| compound | space group | system | lab value | method | result |
|---|---|---|---|---|---|
| Ti15Ga2Sn3 | R3m | - | - | PBE | crystal density 5.79 g/cm^3; E_compound − E_competing phases 15 meV atom⁻¹; cohesive energy 4.99 eV per atom; density of states at the Fermi level 1.05 per eV per atom |
| zirconium cobalt boride ZrCo3B2 | P6/mmm | ISPIN = 1 | - | r2SCAN | crystal density 7.90 g/cm^3; cohesive energy 5.85 eV per atom; density of states at the Fermi level 0.49 per eV per atom |
| CsCl-type LiHg | Pm-3m | - | - | PBE | crystal density 9.25 g/cm^3; E_compound − E_competing phases -107 meV atom⁻¹; cohesive energy 1.28 eV per atom; density of states at the Fermi level 0.32 per eV per atom |
| lanthanum actinium sulfide LaAcS3 | Pnma | - | - | r2SCAN+rVV10 | crystal density 5.83 g/cm^3; E_compound − E_competing phases -7 meV atom⁻¹; cohesive energy 6.01 eV per atom |
| intermetallic CeNi2Al3 | P6/mmm | - | - | r2SCAN | crystal density 5.83 g/cm^3; E_compound − E_competing phases 12 meV atom⁻¹; cohesive energy 4.62 eV per atom; density of states at the Fermi level 0.66 per eV per atom |
| chlorotrifluorosilane | P2_1/c | - | - | r2SCAN+rVV10 | crystal density 2.27 g/cm^3; cohesive energy 4.67 eV per atom |
| barium calcium gold antimonide Ba2Ca3AuSb3 | P6_3/mcm | ISPIN = 1 | - | r2SCAN | crystal density 5.24 g/cm^3; cohesive energy 3.53 eV per atom; density of states at the Fermi level 0.05 per eV per atom |
| Ni2O3 | R-3c | - | Ni2O3 (phase not stated): density 4.83 g/cm³ | r2SCAN+U | crystal density 6.03 g/cm^3; density of states at the Fermi level 0.30 per eV per atom |
| intermetallic CePtAu | C2/m | - | - | r2SCAN+rVV10 | crystal density 13.65 g/cm^3; E_compound − E_competing phases 24 meV atom⁻¹; cohesive energy 5.67 eV per atom; density of states at the Fermi level 1.09 per eV per atom |
| lanthanum palladium oxide LaPd3O6 | C2/m | - | - | r2SCAN | crystal density 6.26 g/cm^3; E_compound − E_competing phases 204 meV atom⁻¹; cohesive energy 4.49 eV per atom |
| intermetallic Y5Sn3 | P6_3/mcm | - | - | r2SCAN | crystal density 5.80 g/cm^3; E_compound − E_competing phases -90 meV atom⁻¹; cohesive energy 4.66 eV per atom; density of states at the Fermi level 0.51 per eV per atom |
| YPt2Al | R-3m | - | - | r2SCAN | crystal density 11.01 g/cm^3; cohesive energy 5.96 eV per atom; density of states at the Fermi level 0.497 per eV per atom |
| perovskite cerium(III) vanadium(III) oxide | Pnma | - | density 6.69 g/cm³ (perovskite, from unit-cell volume) | PBE | crystal density 6.62 g/cm^3; E_compound − E_competing phases 4 meV atom⁻¹; cohesive energy 6.69 eV per atom; density of states at the Fermi level 0.75 per eV per atom |
| CsSb2F7 | Fmm2 | - | - | r2SCAN | crystal density 4.26 g/cm^3; E_compound − E_competing phases 50 meV atom⁻¹; cohesive energy 3.80 eV per atom |
| tin rhenium fluoride SnReF8 | P4/mmm | - | - | r2SCAN | crystal density 5.99 g/cm^3; E_compound − E_competing phases 33 meV atom⁻¹; cohesive energy 4.17 eV per atom |
| manganese tantalum nitride MnTaN2 | Cmcm | - | - | r2SCAN | crystal density 10.56 g/cm^3; E_compound − E_competing phases 97 meV atom⁻¹; cohesive energy 6.10 eV per atom; density of states at the Fermi level 0.13 per eV per atom |
| intermetallic Ta2WAu2 | I4/mmm | ISPIN = 1 | - | r2SCAN | crystal density 18.29 g/cm^3; cohesive energy 6.30 eV per atom; density of states at the Fermi level 0.45 per eV per atom |
| intermetallic PaIr2Ga | Pnma | - | - | r2SCAN | crystal density 15.78 g/cm^3; E_compound − E_competing phases 114 meV atom⁻¹; cohesive energy 6.60 eV per atom; density of states at the Fermi level 0.60 per eV per atom |
| AlB2-type ScB2 | P6/mmm | - | density 3.642 g/cm³ (AlB2 type) | r2SCAN | crystal density 3.67 g/cm^3; cohesive energy 6.37 eV per atom; density of states at the Fermi level 0.28 per eV per atom |
| Mn3Co3B2C | P-62m | - | - | r2SCAN | crystal density 7.49 g/cm^3; cohesive energy 5.08 eV per atom; density of states at the Fermi level 0.302 per eV per atom |
| tantalum tungsten carbide TaWC | P3m1 | - | - | r2SCAN | crystal density 15.93 g/cm^3; E_compound − E_competing phases 97 meV atom⁻¹; cohesive energy 8.21 eV per atom; density of states at the Fermi level 0.32 per eV per atom |
| BaSrScOsO6 | F-43m | - | - | r2SCANh | crystal density 7.03 g/cm^3 |
| intermetallic MoAl2 | P6_222 | - | - | r2SCAN | crystal density 5.47 g/cm^3; E_compound − E_competing phases 186 meV atom⁻¹; cohesive energy 4.45 eV per atom; density of states at the Fermi level 0.63 per eV per atom |
| potassium lithium copper sulfide K2LiCu3S4 | C222 | - | - | r2SCAN | crystal density 3.47 g/cm^3; cohesive energy 3.53 eV per atom; density of states at the Fermi level 0.74 per eV per atom |
| alpha-lead fluoride | - | - | density 8.37 g/cm³ (α, PbCl2 type, X-ray), cohesive energy 244.2 kcal/mol (PbCl2 type) | r2SCAN | crystal density 8.50 g/cm^3; cohesive energy 4.08 eV per atom |
| In2Th3I12Cl2 | C2 | ISPIN = 1 | - | r2SCAN+rVV10 | crystal density 5.48 g/cm^3; cohesive energy 3.62 eV per atom |
| cuprous ferrite | P4_1 | - | CuFeO2 (delafossite, R-3m): density 5.41 g/cm³ | r2SCAN | crystal density 4.51 g/cm^3; E_compound − E_competing phases 100 meV atom⁻¹; cohesive energy 4.70 eV per atom |
| MgPtAu2O4 | P2/m | - | - | r2SCAN | crystal density 10.93 g/cm^3; E_compound − E_competing phases -51 meV atom⁻¹ |
| intermetallic Li2EuRh2 | I4/mmm | - | - | r2SCAN | crystal density 6.86 g/cm^3; E_compound − E_competing phases 264 meV atom⁻¹; cohesive energy 3.28 eV per atom; density of states at the Fermi level 1.18 per eV per atom |
| RbCN | Imm2 | - | RbCN (Fm-3m): density 2.3 g/cm³ | r2SCAN+rVV10 | crystal density 2.42 g/cm^3; E_compound − E_competing phases 133 meV atom⁻¹; cohesive energy 4.82 eV per atom |
| mercury cadmium sulfide Hg3CdS4 | P3_121 | - | - | r2SCAN | crystal density 7.43 g/cm^3; E_compound − E_competing phases 49 meV atom⁻¹; cohesive energy 2.12 eV per atom |
| iron oxychloride | Pca2_1 | - | FeOCl (Pmmn): density 3.606 g/cm³ (single crystal, X-ray density) | r2SCAN+rVV10 | crystal density 2.99 g/cm^3; E_compound − E_competing phases 80 meV atom⁻¹; cohesive energy 4.42 eV per atom |